{"formula": "orthorhombic calcium disilicide", "sg": "Pnma", "xc": "PBEsol", "E_f [eV per atom]": -0.33, "experiment": "CaSi2 (C12, R-3m): formation enthalpy -151 kJ/mol (298 K)"}
{"formula": "rhombohedral BiS₃Sb", "sg": "R3m", "xc": "r2SCAN", "E_f [eV per atom]": 0.29}
{"formula": "hexagonal Cl₃K₅S", "sg": "P6̄2m", "xc": "PET-OMAD-S (machine-learned potential)", "E_f [eV per atom]": -1.48}
{"formula": "rhombohedral scandium aluminate", "sg": "R3m", "xc": "PBEsol", "remark": "doubtful: it includes the strain energy of another functional's geometry", "E_f [eV per atom]": -3.30}